Computed values

1. Ag₅CuAl₄ (Pm), neutral vacancy on the Ag sublattice (site 5 of 5), 40-atom cell, from the pure elements: PET-OMat-S (machine-learned potential) formation energy 0.8 eV
2. antifluorite Li₂O, (110)-oriented surface, 8.1 Å film: vdW-DF3-opt1 electron affinity 1.7 eV
3. Cu6ZnGa (P-6m2): r²SCAN lattice constant a 5.136 Å, lattice constant c 4.205 Å
4. YPd₄P₂ (P4₂/mnm), neutral vacancy on the Pd sublattice, 28-atom cell, from the pure elements: PBEsol formation energy 1.2 eV